Simulation summary

crystal & symmetry & method & net spin moment [μB/atom] & experiment \\
\hline
CsMo₃S₃ & P6₃/m & optB86b-vdW & 0.00 & - \\
indium(III) telluride & Cm & r2SCAN+rVV10 & 0.00 & - \\
Se₅S & C2/c & r2SCAN+rVV10 & 0.00 & - \\
B20 manganese monosilicide & - & PBEsol & 0.46 & saturation moment per atom = 0.2 μB (below Curie temperature) \\
Cd₂HfNbO₆ & R3̄ & r2SCAN & 0.00 & - \\
PtAu₂Al₆ & P3̄m1 & r2SCAN & 0.00 & - \\
ZnNi3O2(SeO3)2 & R-3m & r2SCAN+U & 0.00 & - \\
lithium nickel phosphate & Cmcm & r2SCAN+U & 0.00 & - \\
orthorhombic ZnGeN2 & Pna21 & r2SCAN & 0.00 & - \\
TlI-type silver chloride & - & r2SCAN & 0.00 & - \\
PdPb₃Bi₂ & I4/mcm & optB86b-vdW & 0.00 & - \\
LiCu2VS4 & P-42m & HSE06 & 0.00 & - \\
BiScO₄ & P4̄2₁m & r2SCAN+rVV10 & 0.00 & - \\
AgScP₂S₆ & P3̄1c & HSE06+D3 & 0.00 & - \\
t-zirconium dioxide & - & r2SCAN & 0.00 & - \\
AgAl₃ & Pm3̄m & r2SCAN & 0.00 & - \\
GeSb₂O₅ & Cmc2₁ & vdW-DF-cx & 0.00 & - \\
NbGe2 & P6222 & r2SCAN & 0.00 & - \\
Al5Nb3O12 & Cmcm & r2SCAN+rVV10 & 0.00 & - \\
HfZrSe₂ & P6̄m2 & r2SCAN+rVV10 & 0.00 & - \\
Ba₄Hf₃TaO₁₂ & Im3̄m & r2SCAN & 0.00 & - \\
Hf₄ReRh₂Ir & P4/mmm & r2SCAN & 0.00 & - \\
Tl₂GeS₄ & C2/m & r2SCAN+rVV10 & 0.00 & - \\
Sr₇Mn₄O₁₃ & P2₁/c & r2SCAN+U & 0.00 & - \\